| compound | symmetry | system | method | remark | result |
|---|---|---|---|---|---|
| In-Ga-Zn oxide (amorphous, 2:1:3 metal atomic ratio) | - | O atom (bonded to 1 In and 3 Zn; 2.83 Å from the defect) at an O vacancy (charge 0; the missing O was bonded to 2 In and 1 Zn; nearest metals Zn at 1.7 Å, In at 1.9 Å, In at 2.1 Å, In at 3.3 Å and Zn at 3.5 Å) | LAK on r2SCAN geometries | such values missed their lab check; a learned potential made the glass; it may ionize in a larger cell | NQCC C_Q for ¹⁷O 1.92 MHz |
| monoclinic ZrO₂ | P2₁/c | nitrogen-on-oxygen substitution (N_{O}), 4e Wyckoff site with mixed coordination by zirconium (3) and oxygen (1), ⟨d⟩ = 2.21 Å over all neighbours | DD-RSH-CAM | a charge may not be stable; this method missed its lab check | E(+1/0) - E_VBM 2.60 eV; E_CBM - E(+1/0) 3.69 eV; E(0/-1) - E_VBM 2.80 eV; E_CBM - E(0/-1) 3.49 eV |
| H_i near the a-HfO₂/a-Al₂O₃ interface | - | site in a-Al₂O₃ at 0.8 Å from interface no. 2, bound to 1 O in the +1 state and to 2 Hf in the -1 state, Fermi energy at the a-HfO₂ valence band edge, vs. H₂ molecules | HISS | one site in one model; the H stays a proton, with its electrons on the stack's own atoms; a charge may be bound only by the small cell; not checked against measurements | formation energy for a defect charge of 0 2.01 eV |
| gas-phase reaction AlCpCl2 → AlCpCl + Cl | - | - | a collision-limit estimate on ωB97M(2)//PBE0-D3(BJ) | not checked against measurements | upper-limit estimate of log10(k∞ / s⁻¹) at T = 200 °C -35.1; upper-limit estimate of log10(k∞ / s⁻¹) at T = 300 °C -26.0; upper-limit estimate of log10(k∞ / s⁻¹) at T = 400 °C -19.7 |
| Ge | - | silicon-hydrogen pair (Si_{Ge}–Hᵢ), at the measured lattice, charge +1, C3v symmetry, local vibrational mode: the 4th highest of 4 | DFT (r2SCAN) | - | fraction of the mode's kinetic energy localized on the defect's Si atom 0.75; fractional contribution to the mode kinetic energy from a Ge neighbour 1.69 Å away from the H of the defect 0.10; squared amplitude of the normalised mass-weighted eigenvector on a Ge atom 2.38 Å from the defect Si, larger of 2 such values 0.04; fraction of the mode's kinetic energy on a Ge atom 2.38 Å from the defect's Si atom (smaller fraction of 2 such atoms) 0.03; fraction of the mode's kinetic energy localized on the defect's H atom 0.02; displacement angle θ relative to ⟨111⟩ (defect Si) 1 ° |
| Ca and Hf co-doped wurtzite AlN (8.33% and 8.33% of cation sites, respectively) | - | (0001) film, -1% biaxial strain, one Al₄₀Ca₄Hf₄N₄₈ SQS, single-domain | DFT-PBEsol | the same calculation in r2SCAN+rVV10 missed its lab check | clamped-film piezoelectric coefficient d33,f along the film normal 5.44 pm/V |
| the aqueous cleavage of the Si-H bond of Si(OSiH3)2(SiH3)-H (a cluster model of silicon's native oxide) by water | - | 3 further explicit waters, in pure water, associative path | r2SCAN-D4/SMD//B3LYP-D4 | this method missed its lab check | Δ‡G at 25 °C (greatest increase from the reactants or any preceding local minimum) 73.0 kJ mol⁻¹; log10 k (Eyring, per bond, k in s⁻¹, 25 °C, pure water) 0.0 |
| CuBi | Pmma | structure optimized with r2SCAN, axes chosen so that c > a > b | hybrid DFT (HSE06) | without dispersion, so weakly bound layers or chains may lie too far apart | ballistic conductance per unit area across the (001) plane 0.123 ×10¹⁵ S/m²; ballistic conductance per unit area across the (100) plane 0.528 ×10¹⁵ S/m²; ballistic conductance per unit area across the (010) plane 0.434 ×10¹⁵ S/m²; ballistic conductance per unit area across the (110) plane 0.470 ×10¹⁵ S/m²; ballistic conductance per unit area across the (101) plane 0.459 ×10¹⁵ S/m²; ballistic conductance per unit area across the (011) plane 0.398 ×10¹⁵ S/m² |
| non-crystalline Ta₂O₅ with 4.7 surface OH groups per square nanometer | - | reaction C4H9S* + H2 → BuSH + H* at a full inhibitor layer of butanethiol (bound by BuSH + OH* → C4H9S* + H2O; 3.1 per nm²), lateral cell area 1.27 nm², under 10 Pa of gas | transition-state theory on HSE06-D3(BJ)//r2SCAN+rVV10 | r2SCAN+rVV10 missed its lab check on layers' densities and losses; one patch of a glass that a learned potential made; the slab has a lower form | common logarithm of the net per-site reaction rate in s⁻¹ at 150 °C, competition from other reactions ignored -11.8; common logarithm of the net per-site reaction rate in s⁻¹ at 250 °C, competition from other reactions ignored -9.0; common logarithm of the net per-site reaction rate in s⁻¹ at 350 °C, competition from other reactions ignored -7.2; common logarithm of the net per-site reaction rate in s⁻¹ at 450 °C, competition from other reactions ignored -5.9 |
| the gas-phase reaction Te(SiMe3)2 → Te(SiMe3) + SiMe3 | - | - | ωB97M(2)//PBE0-D3(BJ) | spin-orbit coupling is treated only roughly | reaction enthalpy for bond cleavage at 298 K 295.4 kJ mol⁻¹ |
| W in place of Hf at the 180° domain wall on (010) in polar orthorhombic (Pca21) HfO2 | - | with the tetragonal pattern reversed and the polar layers in register, which is locally Pbca, charge +2, defect at (0, 0, 0) of the non-polar parent's cell, one defect per 53 Å² of wall, wall moving with oxygen crossing the cation plane | HSE06 on r2SCAN+rVV10 geometries | not checked against measurements | clean-wall barrier for an equal wall area 0.930 eV |
| (100)-oriented HfN surface | Fm3̄m | 15.8 Å thick slab, relaxed (1×1) surface cell, cleaved between planes 2.26 Å apart, both surfaces terminated by Hf and N, Hf atom 2.35 Å below the topmost atom | DFT (r2SCAN) | - | out-of-plane displacement Δz from the bulk site (positive outward) -0.02 Å; magnitude of the lateral shift from the unrelaxed bulk position 0.00 Å; Bader charge 1.87 e; shortest hafnium-nitrogen distance 2.262 Å |
| isolated system of one neutral cobalt atom and one neutral mercury atom | - | b = 0 trajectory on the lowest electronic state found, as a function of relative translational energy | scalar-relativistic LDA | not checked against measurements | r_min(E = 1 eV) 1.976 Å; r_min(E = 3 eV) 1.847 Å; r_min(E = 10 eV) 1.628 Å; r_min(E = 30 eV) 1.392 Å; r_min(E = 100 eV) 1.120 Å; r_min(E = 300 eV) 0.880 Å |
| CoAl | Pm3̄m | APB on (112), fault vector 1/2[111̄], slid laterally off the ideal configuration | DFT (r2SCAN) | this method missed its lab check | fault energy per unit area 1530 mJ/m² |
| gas-phase dissociative electron attachment e⁻ + IrMeCl3 → IrMeCl2⁻ + Cl | - | - | PBE0-D3(BJ)//ωB97X-D3(BJ) | not checked against measurements | reaction threshold energy from thermochemistry at 0 K -0.19 eV |
| W in place of one Si atom in the top plane of the Ru/Si-terminated CsCl-type RuSi(110) surface | - | - | r2SCAN+rVV10 on rescaled rev-vdW-DF2 geometries | the same calculation in rev-vdW-DF2 missed its lab check on pure metals | formation energy of substitutional W on the Si site (referenced to the elemental solids) 2.20 eV; energy of segregation from the corresponding site 4.2 Å deep to this site (negative if favorable) -0.05 eV |
| polar orthorhombic (Pca21) Hf0.5Zr0.5O2 with Gd on 6.25% of the cation sites and compensating vacancies on 1.56% of the O sites | - | (111) film at -3% biaxial strain, one quasi-random Hf15Zr15Gd2O63 cell, uniform polarization reversal with oxygen crossing the cation planes, through Pbcm | HSE06 on r2SCAN+rVV10 geometries | 4f levels left out | computed Eg (at the transition state) 4.92 eV |
| amorphous InGaZnO4 of low density (4.75 g/cm³) | - | Zn atom (with a share of the trapped electrons; neighbours O at 2.00, 2.00 and 2.40 Å; nearest metal In at 2.61 Å; 3.88 Å from the defect) at interstitial H (charge -1; as a hydroxyl; nearest metals Zn at 2.3 Å, Ga at 2.3 Å, In at 2.6 Å, In at 2.8 Å and In at 2.8 Å) | HSE06 ΔSCF on r2SCAN geometries | not checked against measurements; a learned potential made the glass; it may ionize in a larger cell; metals trap two of the electrons, and in HSE06 such forms are almost never as stable as charge +1; includes a lasting rearrangement of the glass; without the cell's charged background, about 0.2 eV higher per unit of positive charge | ΔEB(Zn 2p) with respect to the pristine-film Zn average -0.04 eV |
| bixbyite In2O3 | Ia-3 | interstitial H next to interstitial O, charge -1, atom: O with 1 H at 0.97 Å, 3 In at 2.19 to 2.20 Å and 3 O at 2.43 to 2.44 Å, part of the defect | PBEsol ΔSCF on r2SCAN geometries | such values missed their lab check | O 1s XPS chemical shift relative to the defect-free host 0.51 eV |
| gas-phase dissociative electron attachment e⁻ + Bi(NMe2)2 → Bi(NMe2)⁻ + NMe2 | - | - | CCSD(T)//ωB97X-D3(BJ) | not checked against measurements | reaction threshold energy from thermochemistry at 0 K 0.37 eV |
| amorphous SiO2 on amorphous InGaZnO4 | - | O atom (bonded to 1 Si at 1.63 Å, 1 Ga at 1.95 Å and 1 Zn at 1.98 Å; 0.2 Å into the amorphous InGaZnO4 from the interface) in a stack | r2SCAN ΔSCF on HSE06 geometries | atoms' shifts narrowly missed their lab check; one small model of the interface | core-level shift (CLS) of O 1s from its mean binding energy at interior sites of the amorphous InGaZnO₄ 0.53 eV |
| the bcc Mo(110) / 28.3 O atoms per nm² / bcc W(110) junction | - | listed from the bottom up, strained by up to 0.3%, close-packed rows parallel | LDA + Landauer transport | the same calculation in r2SCAN missed its lab check on sharp joins of pure metals; an idealized interface; its magnetic state is unsure | spin-up areal resistance 25.4 fΩ m²; specific resistance for spin-down electrons 25.4 fΩ m² |
| C at a (112̄1)[11̄00] STGB in hcp Ru | - | interstitial segregant, 4.77 atoms/nm² of boundary | DFT (r2SCAN) | - | shortest carbon-ruthenium distance 1.95 Å; Bader charge qB of the C impurity -0.85 e; change in grain boundary normal expansion with respect to the clean boundary 0.29 Å |
| 4H-SiC | - | boron-fluorine pair (B_{Si}–Fᵢ), 4H polytype, charge 0, on the Si site with 4 C at 1.89 to 1.90 Å, atom: C with 1 F at 1.49 Å and 3 Si at 1.86 to 1.89 Å, 1.5 Å from the defect | r2SCAN ΔSCF | such values missed their lab check | C 1s BE shift referenced to the same crystallographic site in the pristine host 2.05 eV; ΔEB(C 1s) relative to the perfect-crystal C site average 2.03 eV; initial-state component of the carbon 1s XPS chemical shift, referenced to the same crystallographic site in the defect-free host 1.86 eV; final-state contribution to the C 1s core-level shift relative to the same site in the perfect crystal 0.19 eV |